DFT results

Within rev-vdW-DF2, (2,4-dimethylpentadienyl)(ethylcyclopentadienyl)ruthenium adsorbed on bare β-Mo2N(001) (coverage 0.69 per nm², intact) (remark: partly dissociated, with a bond stretched by over 18%; the surface is metastable, as it has a lower form) is found to have a length of the shortest adsorbate-to-surface Ru-Mo bond of 2.79 angstrom.
Within r2SCAN+rVV10, RuCpEt(CO)2 adsorbed on bare Mo(110) (molecular adsorption, coverage 0.89 nm⁻²) is found to have a length of the shortest adsorbate-to-surface Ru-Mo bond of 2.73 angstrom, a length of the shortest adsorbate-to-surface C-Mo bond of 2.04 angstrom, a length of the shortest adsorbate-to-surface O-Mo bond of 2.18 angstrom, a length of the shortest adsorbate-to-surface H-Mo bond of 1.93 angstrom, a largest Δr(Ru–C) upon adsorption of 0.290 angstrom and a largest Δr(C–O) upon adsorption of 0.189 angstrom.